DFT results

| compound | symmetry | functional | avg. distance from Lu to its 8 NNs [Å] |
|---|---|---|---|
| orthorhombic Rh6Lu2YCa3 | Cmmm, No. 65 | DFT-r2SCAN | 2.852 |